Pb2NbSnO6 (P4/mmm, tetragonal) by PW91 => density of states within about 0.2 eV of the Fermi level 0.343 states/eV per atom